DFT results

formula, space group, system, method, remark, result
(100)-oriented Cs2PdH4 surface, P42/mnm, thickness t = 12.2 Å, WC, -, conduction band minimum below the vacuum level 0.90 eV
rock-salt indium(III) arsenide, Fm-3m, "Si-for-As substitution (Si_As), Si doping level: 6.25%", DFT (r2SCAN), "doubtful: the k-mesh, or the interpolation on it, may be too coarse", avg. dopant–NN distance (6 neighbors) 2.849 Å
TiV3, P4/nmm, "(100) surface, 8.9 Å film", DFT (r2SCAN), -, density of states within about 0.2 eV of the Fermi energy 1.215 states/eV per atom
(010)-oriented KNa2P surface, Pmmn, thickness t = 6.4 Å, PBEsol+D3(BJ)-ATM, -, surface formation energy 0.55 J m-2